Simulation summary

- Au1 Co1 In3(11-20) surface (P3m1, No. 156), t<sub>film</sub> = 9.0 Å: HSE06 density of states within about 0.2 eV of the Fermi energy 0.392 states/eV per atom